DFT results

FeTeS (space group Pmn2$_{1}$)
functional: WC
computed widest gap near the Fermi level: 0.296 eV
computed gap between filled and empty levels: 0.296 eV

NaBaPbReO$_{6}$ (space group F-43m)
functional: HSE06@PBE
computed band gap: 3.45 eV

Ti2CN (space group P4/mmm), (110) surface, 6.4 Å film
functional: PBEsol
surface energy: 1.67 J/m2

antimony selenide (space group Pnma), 2D sheet, number of layers: 1
functional: LDA
electron affinity: 4.67 eV
measured: Sb2Se3 (Pnma): electron affinity 4.15 eV

(10-10)-oriented 2H-SiGe surface, 6.8 Å thick hydrogen-passivated film
functional: HSE06@PBE
electron affinity: 3.22 eV

Sn$_{4}$SeS$_{7}$ (space group P3m1), 2D sheet, 2-layer
functional: PBE+D3
remark: doubtful
ionization energy: 6.53 eV

(110)-oriented W$_{6}$Mo surface (space group C2/m), thickness t = 4.3 Å
functional: PBEsol
mean distance to the nearest neighbour: 2.493 Å
distance between the film's outermost nuclei: 3.087 Å
shortest distance between two atoms: 2.462 Å

SnGeSeTe (space group Pmc21), sheet, 3 layers
functional: PBE
remark: doubtful
electron affinity: 3.47 eV

SrCdGeTe4, (100) film, about 13 Å thick (on the ordered crystal's own axes), with Se for the outermost Te
functional: PBE
mean distance to the nearest neighbour: 2.705 Å
height between the outermost atoms: 11.00 Å
distance from a replaced site to the nearest atom of the rest of the film: 2.397 Å

thallium gallium diselenide (space group I4/mcm)
functional: HSE06@PBE
computed band gap: 1.02 eV
measured: TlGaSe2 (C2/c): band gap 1.93 eV

(110)-oriented chalcopyrite cadmium germanium arsenide surface (space group I-42d), thickness t = 16.8 Å
functional: r2SCAN+D3(BJ)-ATM
electron affinity: 4.38 eV

(10-10)-oriented wurtzite gallium nitride surface, thickness t = 8.4 Å
functional: HSE06@PBE
computed smallest direct gap: 2.693 eV
measured: bulk GaN (2H, P63mc): band gap 3.4 eV